Computed values

KVSe$_2$ (P6$_3$/mmc), (11$\bar{2}$0) slab, 5.2 Å film by r2SCAN (remark: doubtful: the cells may differ in a second way, such as a distortion that only some of them made, so their differences needn't come from the stated change) -> surface energy 0.34 J/m²
Na$_4$CoO$_4$ (P$\bar{1}$) by r2SCAN (remark: not the ground state) -> lattice constant a 5.653 Å, lattice constant b 5.672 Å, lattice constant c 8.592 Å
Ni$_5$Al$_3$ (Cmmm), gold dopant on a nickel site (Au$_\text{Ni}$) (next to 6 Al and 6 Ni), 1 in 20 by r2SCAN+rVV10 -> density of states within about 0.4 eV of the Fermi level 0.451 states/eV per atom
Ta$_3$NbPt$_{12}$ (Fmm2) by HSE06 -> theoretical band gap 0.00 eV
NaLaFeWO6 (P21), Zr substituting for La, 1 in 4 by HSE06 -> substitution energy 1.63 eV
ScFe$_4$Ga$_4$Al$_4$ (I4/mmm), neutral iron vacancy (V$_\text{Fe}$), 26-atom cell by PBEsol -> mean outward shift of the defect site's first shell of neighbours -0.010 Å, largest shift of a host atom 0.084 Å
Zn2SSe (Pmc21) by WC -> theoretical band gap 1.61 eV
Zn2Si2PAs3 (C2), S substituting for P, 1 in 4 by r2SCAN+SOC -> substitution energy 0.81 eV
TaNbInC (P$\bar{6}$m2), (11$\bar{2}$0) slab, 4.7 Å film by r2SCAN -> surface energy 2.26 J/m²
YbNi$_2$Si$_2$ (I4/mmm), neutral ytterbium vacancy (V$_\text{Yb}$), 25-atom cell by r2SCAN (remark: doubtful: the average over energy may be far from the value at the Fermi level itself, and can even change the other way) -> density of states within about 0.4 eV of the Fermi level 2.060 states/eV per atom
CdHfF$_6$, thin (001)-oriented layer, about 8 Å thick, with H for the outermost F by HSE12s -> ionization potential 8.04 eV
silver aluminium oxide (P6$_3$/mmc), rhenium dopant on an aluminum site (Re$_\text{Al}$), 1 in 8 by r2SCAN+D3(BJ) (remark: doubtful: the moment doesn't fit the electron count, so bands are partly filled on this k-mesh) -> net spin moment of the cell 2.796 μB, largest spin moment on one atom 1.616 μB
nickel tantalate (P4$_2$/mnm), lead dopant on a nickel site (Pb$_\text{Ni}$), 1 in 4 by mBEEF -> net spin moment of the cell 6 μB, largest spin moment on one atom 1.688 μB
MgYCuP$_2$ (P3m1), (11$\bar{2}$0) slab, 8.0 Å film by r2SCAN -> surface energy 1.12 J/m²
Ga$_2$TeSe (P6$_3$mc), two-dimensional structure, 2 layers by r2SCAN -> mean electron effective mass 0.16 electron masses
FePt3 (I4/mmm), (100) surface, 7.7 Å film by r2SCAN -> surface energy 2.13 J/m²